Calculated properties

optB86b-vdW run on PtTe (platinum telluride) (R-3m, no. 166), I on the Te site (I_Te), sublattice concentration 1/26 finished: density of states N(E) averaged over approximately E_F ± 0.4 eV = 0.441 states/eV per atom
rSCAN run on NbCrMo (Imma) finished: density of states N(E) averaged over approximately E_F ± 0.4 eV = 1.068 states/eV per atom
r2SCAN meta-GGA run on L12 VPd3, Cd on the vanadium site (Cd_V), sublattice concentration 1/8 finished: density of states N(E) averaged over approximately E_F ± 0.4 eV = 0.861 states/eV per atom, spin polarization near E_F = 49.24 %, largest local spin magnetic moment μ_spin = 1.739 μB
DFT (PBEsol) run on Sr2FePbO6 (strontium iron lead oxide) (P21/c, no. 14) (remark: not the ground state) finished: density of states N(E) averaged over approximately E_F ± 0.4 eV = 0.279 states/eV per atom, spin polarization near E_F = -46.35 %, largest local spin magnetic moment μ_spin = 2.454 μB